Crystal  Case  Method  Remark  ¹⁷O C_Q [MHz]
amorphous InGaZnO₄ with a low mass density of 4.75 g cm⁻³  O atom (bonded to 1 In, 1 Ga and 1 Zn; 3.68 Å from the defect) at interstitial H (charge +1; as a hydroxyl; nearest metals In at 2.6 Å, In at 2.6 Å, Zn at 3.7 Å, Zn at 3.7 Å and Zn at 3.8 Å)  LAK on r²SCAN geometries  such values missed their lab check; a learned potential made the glass  5.43